{"compound": "Ba3HfS5", "space_group": "I4/mcm, no. 140", "method": "r2SCAN+rVV10", "mean atoms-in-molecules (AIM) charge on Ba [e]": 1.49, "mean atoms-in-molecules (AIM) charge on Hf [e]": 2.06, "mean atoms-in-molecules (AIM) charge on S [e]": -1.31}
{"compound": "SrPtGeSi2", "space_group": "I4mm", "method": "DFT (r2SCAN)", "plasma frequency [eV]": 4.57, "root-mean-square Fermi velocity [×10⁵ m/s]": 7.20, "ρλ [×10⁻¹⁶ Ω m²]": 18.0, "minimum plasma frequency [eV]": 3.87, "ħω_p (max) [eV]": 4.88, "product of resistivity and electron mean free path along the most favourable axis [×10⁻¹⁶ Ω m²]": 16.6}
{"compound": "Ga2VMoO6", "space_group": "C2/c, no. 15", "method": "r2SCAN+U", "C11 [GPa]": 248, "C12 [GPa]": 187, "C13 [GPa]": 98.2, "C22 [GPa]": 263, "C23 [GPa]": 89.0, "C33 [GPa]": 178}
{"compound": "CuSeS", "space_group": "P2_13, no. 198", "method": "DFT (r2SCAN)", "plasma frequency [eV]": 3.95, "root-mean-square Fermi velocity [×10⁵ m/s]": 4.41, "ρλ [×10⁻¹⁶ Ω m²]": 14.3}
{"compound": "C16H10CrO6S", "space_group": "P2_1/m, no. 11", "method": "r2SCAN+rVV10", "energy separation between the two highest valence bands [eV]": 0.00}
{"compound": "C6N2Se2S2Cl2", "space_group": "P2_1/c, no. 14", "method": "r2SCAN + SOC", "r²SCAN bandgap including SOC [eV]": 0.73}
{"compound": "NaLiZrSe3", "space_group": "P2_1/m, no. 11", "method": "DFT (r2SCAN)", "energy separation between the two highest valence bands [eV]": 0.09}
{"compound": "La3BiO7", "space_group": "Cmcm, no. 63", "method": "DFT (r2SCAN)", "K/G": 2.10, "longitudinal wave velocity [km s⁻¹]": 5.64, "S-wave velocity VS [km s⁻¹]": 3.05, "mean acoustic wave velocity [km s⁻¹]": 3.40, "Debye temperature θD [K]": 402, "minimum lattice contribution to the thermal conductivity [W/m-K]": 1.0}